Computed values

compound  system  method  remark  result
TiN(111) with a monolayer of O occupying the next N sites and an H:O ratio of 1:3 in that layer, versus amorphous SiO2 with 4.1 OH per nm²  initial uptake of MoCl5 after the inhibitor (dimethylamino)trimethylsilane (100 Pa; a layer with a one-molecule gap in each cell wherever it stays), 10 Pa precursor partial pressure  transition-state theory on r2SCAN+rVV10 (no better than guessing on published processes)  this method missed its lab check on sticking probabilities; first steps on ideal surfaces, not a film's selectivity; one patch of a glass that a learned potential made; the slab has a lower form; this approach missed its lab check on selectivity; uptake on oxidised TiN is rough  decimal log of the ratio of uptake rates on oxidized TiN and on SiO2 at 250 °C 6.2
amorphous Al2O3 on bixbyite In2O3(001)  O atom (bonded to 3 Al at 1.78 to 1.92 Å; 2.0 Å into the amorphous Al2O3 from the interface) in a stack  HSE06  one small model of the interface  IAO partial charge on O in the ground state -0.89 e